Simulation summary

Compound & Case & Method & Remark & Energy of the transition state with respect to a lone neutral passivated site and a free H$_2$O molecule [eV] & Final-state energy relative to the isolated neutral passivated site and gas-phase H$_2$O [eV] \\
\hline
Si dangling bond backed by two C and one N near the nitrided SiO₂/4H-SiC(112̄0) interface & 0.6 Å into the 4H-SiC from interface 1, total charge 0, reaction: Si-F + H2O → Si-OH + HF & r²SCAN+rVV10 & one path at one site in one model; an end point may not be fully relaxed; not checked against measurements & 1.24 & 0.83 \\